Simulation summary

## Hf5Ru3 [P4/mmm], (103) surface
r²SCAN results
WF: 4.17 eV